Calculated properties

Crystal & Symmetry & Case & lab value & Method & Result \\
\hline
1T-Li2NiO2 & - & parallel spins & - & SOGGA & largest local spin magnetic moment μ_spin 1.501 μB \\
Sr2Cu2BiSb & P-4m2 & lattice fixed to that of Ca2Cu2BiSb & - & SevenNet-0 (machine-learned potential) & bulk modulus 68 GPa \\
MgSnB4 & P6/mmm & - & - & PBEsol & volume per atom 10.8 A^3/atom \\
Sr3PbO4 & Pm-3m & - & - & PBEsol & theoretical E_gap 1.47 eV \\
CoNiAg14 & Cmmm & - & - & LDA & mean density of states in a window of roughly ±0.4 eV centred on E_F 0.576 states/eV per atom; spin polarization around the Fermi energy -30.63 %; largest local spin magnetic moment μ_spin 1.482 μB \\
Cd3MnS3Se & Amm2 & +2% biaxial (001) strain at constant perpendicular cell length & - & MS1 & largest local spin magnetic moment μ_spin 4.449 μB \\
Pb2Bi2S3Po2 & P-3m1 & - & - & HSE06 & electron effective mass 0.09 m_0 \\
Fe2C & I4/mcm & - & Fe2C (ε): saturation moment per atom = 1.15 μB & r2SCAN & total magnetic moment per atom 1.58 μB per atom \\
HgBe3S3Se & Pmm2 & - & - & HSE06 & formation energy per atom -0.81 eV per atom \\
W2S3Te & - & sheet & - & LDA (VWN) & hole eff. mass (directional harmonic avg.) 3.038 m_0 \\
CsRb2RhO4 & I-4m2 & - & - & SevenNet-0 (machine-learned potential) & bulk modulus 27 GPa \\
CoCuAl2 & I4/mmm & uniaxial [110] strain of -2% & - & LAK & mean density of states in a window of roughly ±0.2 eV centred on E_F 0.470 states/eV per atom \\
In5AlP3Sb3 & Amm2 & - & - & vdW-DF3-opt1 & mean density of states in a window of roughly ±0.4 eV centred on E_F 0.383 states/eV per atom \\
AgCu2VSe4 & P-42m & - & - & r2SCAN & volume per atom 24.1 A^3/atom \\
Li3NbS2Se2 & Cmm2 & +1.6% biaxial strain in the (100) plane, other dimensions held & - & SCAN & theoretical E_gap 2.78 eV \\
CsCl-type CoFe & - & - & saturation moment per atom = 2.5 μB (ordered CsCl type, 298 K, atomically ordered, approximate value) & PBEsol & total magnetic moment per atom 2.24 μB per atom \\